Simulation summary

r2SCAN+rVV10 gives wurtzite AlN with La on 8.33% of the cation sites ((0001) film at +3% biaxial strain, one quasi-random Al44La4N48 cell) an average Z*_Born(Al) for directions perpendicular to c of 2.58 e, a mean Born effective charge of aluminum parallel to the c axis of 2.75 e, an average Z*_Born(La) for directions perpendicular to c of 3.78 e, a mean Born effective charge of lanthanum parallel to the c axis of 3.86 e, an average Z*_Born(N) for directions perpendicular to c of -2.68 e and a mean Born effective charge of nitrogen parallel to the c axis of -2.84 e.
PBE0-D3(BJ) predicts that gaseous SnI3 has a Sn-I bond distance, center to ligand of 2.709 angstrom, an IAO charge on the central Sn of 0.50 e and a QTAIM atomic charge q(Sn) at the central atom of 1.05 e.
r2SCAN + a Boltzmann size-effect model gives LuRu (space group Pm-3m) ((001) top surface, current in that plane and perpendicular to [100], single crystal with fully diffuse surfaces) (remark: not checked against measurements; its bulk resistivity comes from a calculation that missed its lab check) a film resistivity ρ at t = 5 nm, T = 295 K of 11.4 μΩ·cm, a film resistivity ρ at t = 10 nm, T = 295 K of 9.24 μΩ·cm and a film resistivity ρ at t = 20 nm, T = 295 K of 8.08 μΩ·cm.
r2SCAN with semicore states predicts that a Ga atom (bonded to 4 O at 1.81 to 1.91 Å) (the higher in coupling of 2 such) in indium gallium oxide (amorphous, 3 In per 1 Ga) (defect-free, quenched sample 2) (remark: such values missed their lab check; a learned potential made the glass) has a NQCC C_Q for Ga-71 of 21.8 MHz.
HISS predicts that V_O defect in the interface region of a-Al2O3 on a-InGaZn4O7 (2.2 Å into the amorphous InGaZn4O7 from interface 1) (remark: one site in one model; the glass itself may hold the carrier; a lower structure may be missing; the same calculation in HSE06 missed its lab check) has a trap energy E_T − E_V for the +2/0 transition, with respect to the a-InGaZn4O7 valence band of 2.55 eV.
PBEsol ΔSCF on r2SCAN geometries predicts that an interstitial F atom neighboring an Al-for-Zn substitution (F(i)–Al(Zn)) in InGaZnO4 (IGZO) (space group P2/m, #10) (Ga and Zn ordered in rows, charge 0, atom: F with 1 Al at 1.83 Å, 1 Ga at 1.90 Å, 1 Zn at 2.11 Å and 3 O at 2.28 to 2.33 Å, part of the defect) (remark: such values missed their lab check, which had only other elements) has a F 1s binding energy minus that of fluorine substituting for oxygen in charge state +1 of -0.41 eV.
rev-vdW-DF2 on r2SCAN+rVV10 geometries predicts that the reaction Si-O + HBr → Si-Br + H-O of one molecule with one Si-O bond in p-OSG (SiCOH) with 2 CH3 per 3 Si (cell composition Si27C18O45H54) (at one 1.64 Å bond picked for a low transition state, with the attacked Si bonded to 3 O and 1 C, and the leaving O to 2 Si at an angle of 133° to the bond) (remark: barely checked against measurements; the glass is a bond-switching model; probably about 0.2 eV too low, to judge by coupled cluster on molecules) has an energy of the activated complex relative to the free gas and the bare glass of 0.79 eV and an E_TS − E(lowest state of the molecule beside the bond) of 1.18 eV.
scalar-relativistic LDA gives the Al–Ti pair (neutral atoms, isolated) (lowest electronic state found, relative to the separate atoms) (remark: not checked against measurements) an interaction energy at a separation of 1 Å of 67.91 eV, an interaction energy at a separation of 1.1 Å of 42.91 eV, an interaction energy at a separation of 1.2 Å of 26.89 eV, an interaction energy at a separation of 1.3 Å of 17.01 eV, an interaction energy at a separation of 1.4 Å of 10.70 eV and an interaction energy at a separation of 1.5 Å of 6.590 eV.
PBEsol on HSE06 geometries gives a C dangling bond (backed by three Si, a C adatom on the hollow site) (charge -1; 0.4 Å into the amorphous SiO2 from the interface at the Si face (0001) of 4H-SiC; nearest its centre are C at 0.0 Å, Si at 1.9 Å and Si at 1.9 Å) in a stack of model 3 of SiO2 on polar 4H-SiC surfaces (remark: atoms' shifts narrowly missed their lab check; one small model of the interface) an initial-state contribution to the defect-induced O 1s binding-energy shift of an atom 3.6 Å from the defect's center of -0.48 eV, a defect-induced Si 2p core-level binding energy shift (initial-state approximation, mean of 3 atoms at 3.7 Å from the defect centre) of -0.55 eV and a defect-induced C 1s core-level binding energy shift (initial-state approximation, mean of 2 atoms at 3.8 Å from the defect centre) of -0.59 eV.
optB88-vdW//rev-vdW-DF2 gives Mo(N(CH3)2)4 adsorbed on Mo(111) (remark: the same calculation in rev-vdW-DF2 missed its lab check) an energy of adsorption (negative = exothermic) of -3.58 eV and a reaction energy to form it from solid molybdenum and gaseous CH4, NH3 and H2 of 5.26 eV.
RPBE//rev-vdW-DF2 predicts that the reaction Al(iPr-amd)(C2H5)2* → Al(iPr-amd)(C2H5)* + C2H5* on Al/Ni-terminated NiAl(110) (iPr-amd: N,N'-diisopropylacetamidinate) (remark: this method puts whole depositions too far uphill) has a reaction energy relative to isolated adsorbed species, without coadsorbate interactions of 0.29 eV.
rev-vdW-DF2//r2SCAN+rVV10 gives the removal of one surface atom as Cu(g) on Cu(110) slab, initially bare, with I surface coverage of 8.4 atoms per square nanometre (0.72 nm² cell) (remark: not checked against measurements; a rebuilt layer, which a real surface needn't reach; an upper bound) an E_removal (easiest site found, any ligands from the surface) of 3.76 eV.
B2GP-PLYP-D3(BJ)//ωB97X-D3(BJ) gives the reaction GeOBr2(g) → GeOBr(g) + Br(g) (remark: not checked against measurements) a bond dissociation energy (BDE) at 0 K of 2.93 eV.
ωB97M-V//r2SCAN+rVV10 predicts that adsorption system of CF2 on hydroxylated ZrO2(-111) (monoclinic phase), 4.5 bridging OH nm^-2 (coverage 0.75 per nm², reacted: split into CHOF (with OH from the surface, on Zr) and F (on Zr), 1 C-F bond opened) (remark: not checked against measurements; other products may be lower) has a reaction energy for chemisorption from the gas, with reaction at the surface (negative = exothermic) of -1.85 eV.
LDA gives wurtzite Al0.75Sc0.25N with In on 8.33% of the cation sites (stress-free, one quasi-random Al32Sc12In4N48 cell, single domain) (remark: not checked against measurements) an e33 piezoelectric coefficient of 2.25 C/m², an e31 piezoelectric coefficient of -0.74 C/m², an e15 piezoelectric coefficient of -0.33 C/m² and an e31,f of -1.98 C/m².
LAK on r2SCAN geometries predicts that an O atom (bonded to 4 In at 2.15 to 2.27 Å) in amorphous indium gallium zinc oxide with an atomic ratio of In:Ga:Zn = 3:1:2 (defect-free, quenched sample 3) (remark: such values missed their lab check; a learned potential made the glass) has a ¹⁷O quadrupole coupling C_Q (eQV_zz/h) of 3.26 MHz.
PBEsol gives the band of the Si-Si stretch of SiH3 bonded to Si (mixed with the motion of the slab's own bonds; 2 modes per cell) at the reacting site after the step Si2H6(g) → SiH3* + SiH3* (at the two atoms of one dimer (bare Si and bare Si)) on otherwise H-terminated Si0.25Ge0.75(001)-(2×1) (2.5 nm² cell) (remark: the product may have lower forms) a ⟨d⟩ of the stretching bonds of 2.337 angstrom.
DD-r2SCAN gives a Si-on-N antisite neighboring a B-for-Si substitution (Si(N)–B(Si)) in β-silicon nitride (space group P6_3/m, #176) (in its lowest form at each charge) (remark: the supercell may bias an open shell's anisotropy; not checked against measurements) a change in formation energy per unit tensile biaxial strain in the (001) plane for charge state +1 with the Fermi level at the valence band maximum of -464 meV/%, a strain sensitivity of the defect formation energy under [100] uniaxial tensile stress, signed minimum over orientations (q = +1, Fermi level at VBM) of -151 meV/% and an upper limit over orientations of the formation energy vs. tensile strain slope, uniaxial stress along [100], charge +1, Fermi energy at the valence band edge of -107 meV/%.
transition-state theory on CCSD(T)//PBE0-D3(BJ) predicts that the gas-phase reaction PdCp(allyl) + H2 → Pd(allyl)H + CpH (remark: not checked against measurements; the saddle lies below the separated products; oxidative addition wasn't searched) has a log10 of the effective first-order rate constant in s⁻¹ for 100 Pa of coreactant at 200 °C of -8.5, a log10 of the effective first-order rate constant in s⁻¹ for 100 Pa of coreactant at 300 °C of -6.3 and a log10 of the effective first-order rate constant in s⁻¹ for 100 Pa of coreactant at 400 °C of -4.8.
r2SCAN predicts that Fe on Sc's site at the antiphase boundary on (111) in Al3Sc (space group Pm-3m) (with a shift of 1/2[1-10]) has a net atomic charge of Fe from Bader analysis, site nearest the fault plane of -0.55 e, a d_NN(Fe), site closest to fault plane of 2.633 angstrom, a Bader charge on Fe in the bulk-like region far from the fault of -0.30 e, a distance between Fe and its closest neighboring atom, far from the fault of 2.809 angstrom and a relaxation volume Ω_rel in the bulk-like region distant from the fault of -8.8 Å³.
r2SCAN+rVV10 predicts that the etch step (*Si)SiCl3 + *Si-Cl → *Si-*Si + SiCl4(g) (SiCl4 leaving, with a neighbour's Cl; once the site has reacted with 2 Cl2) on Si(100)-(2×1) passivated with one Cl per dimer atom (two per dimer) (1.18 nm² cell) (remark: not checked against measurements; includes the strain of a crowded layer) has a ΔE to separated products, best site found of -1.00 eV and a ΔE to the adsorbed final state, prior to desorption of -0.67 eV.
r2SCAN+rVV10 predicts that the reaction Si-CH3 + H2O → Si-OH + CH4 of one molecule with one Si-CH3 bond in non-crystalline SiCN hydrogenated to 39 at.% H (cell formula Si36N22C28H54) (at one 1.86 Å bond picked as typical, with the attacked Si bonded to 2 N and 2 C, and the leaving C to 3 H and 1 Si at angles of 110°, 110° and 113° to the bond, before the molecule comes) (remark: the glass is a bond-switching model) has a q_Bader(attacked Si) of 2.97 e and an atoms-in-molecules (AIM) net charge of the leaving carbon of -0.70 e.
r2SCAN-D4//ωB97X-D3(BJ) predicts that the gas-phase dissociative ionization e⁻ + IrCl2(OH) → IrCl(OH) + Cl⁺ + 2 e⁻ (remark: not checked against measurements; a ground state's spin is unsure) has a 0 K thermochemical threshold energy of 15.92 eV.
DD-PBE0 on r2SCAN geometries gives an extra Co atom in organosilicate glass (SiCOH) with two methyl groups to three Si (charge -1, Fermi level at mid-gap, mean over cells' lowest sites) (remark: not checked against measurements; the glass is a bond-switching model) an incorporation energy relative to an isolated Co atom of 2.47 eV.
HSE06 gives an interstitial N atom (N(i)) in 4H-silicon carbide (space group P6_3mc, #186) (4H polytype, charge +2, spin 1/2, about Cs symmetry, nucleus: N with 1 C at 1.27 Å and 2 Si at 1.84 Å, part of the defect and with the most spin) an integrated p spin density inside the atomic PAW sphere of 0.338 electrons.
B2GP-PLYP-D3(BJ)//ωB97X-D3(BJ) predicts that the gas-phase dissociative electron attachment e⁻ + Si(NMe2)3(OH) → Si(NMe2)2(OH) + NMe2⁻ (remark: not checked against measurements) has a 0 K thermochemical threshold energy of 3.78 eV.
r2SCAN+rVV10 gives (1,3-cyclohexadiene)(p-cymene)ruthenium adsorbed on amorphous HfO2 with 6.7 OH per nm² (1.19 nm² cell) (remark: one patch of a glass that a learned potential made) a shortest distance from the molecule's H to the surface's Hf of 2.87 angstrom and a Bader charge of the adsorbate of 0.00 e.
RPBE ΔSCF on r2SCAN+rVV10 geometries predicts that a surface Ru atom (bonded to H and 9 Ru, and to B of the adsorbate; level with the adsorbate-free surface's top heavy atom; one of 3 alike) beside the adsorbed product of the step BH3 → BH2* + H* on bare Ru(0001) (coverage 0.99 per nm²) (remark: its lab check passed, but had no case like this; the product may have lower forms) has a Ru 3d5/2 binding energy (referenced to the Fermi level, calibrated to one measured line) of 279.81 eV and a ruthenium 3d5/2 core-electron binding energy shift (ΔCEBE) from the same level in the substrate of -0.19 eV.
r2SCAN predicts that F_O in amorphous In-Ga-Zn-O (In:Ga:Zn = 2:1:1) (at an O site originally bonded to Zn at 1.91 Å, Zn at 1.95 Å, In at 2.13 Å, In at 2.14 Å, Fermi level at the conduction band minimum, against ½F2 and ½O2) (remark: a learned potential made the glass; not checked against measurements; one site in one model; may include the glass's own relaxation) has a defect formation energy, q = +1 of -0.70 eV.
r2SCAN+rVV10 predicts that the added Rh atom (originally bonded to 3 Rh) carrying 1 hfac on Rh(111) with an adatom (1.55 nm² cell) (remark: r2SCAN+rVV10's magnetism here may be an artefact) has an atoms-in-molecules (AIM) Bader charge of Rh of 0.37 e, a combined Bader charge of the ligands of -1.18 e, a Rh atom outward displacement of -0.06 angstrom, a shortest Rh-surface bond distance, d_min of 2.38 angstrom and a number of surface bonds retained by the Rh atom of 4.
RPBE + transition-state theory with r2SCAN vibrations predicts that Al5Mo (space group R-3c, #167) (0.2 at.% excess Mo) (remark: the same calculation in r2SCAN missed its lab check on diffusion in compounds; a lower path may exist) has an E_a(Mo, ⊥ c, 300 °C) for net transport, non-tracer of 1.92 eV, a lg(D_⊥c/(cm²/s)) of Mo, net-transport non-tracer diffusivity, T = 100 °C of -29.8, a lg(D_⊥c/(cm²/s)) of Mo, net-transport non-tracer diffusivity, T = 300 °C of -20.8 and a lg(D_⊥c/(cm²/s)) of Mo, net-transport non-tracer diffusivity, T = 400 °C of -18.3.
RPBE ΔSCF on r2SCAN+rVV10 geometries gives a surface Ru atom (bonded to 6 Al and 4 Ru, and to W and Cl of the adsorbate; 0.2 Å above the adsorbate-free surface's top heavy atom; one of 2 alike) beside reacted WCl5 (split into Cl3W (on Al and Ru) and 2 × Cl (on Al and Ru)) on clean RuAl(110) (coverage 1.00 per nm²) (remark: its lab check passed, but had no case like this; its calibration, in a metal, may not carry over; other products may be lower) a Ru 3d5/2 binding energy (referenced to the Fermi level, calibrated to one measured line) of 279.48 eV.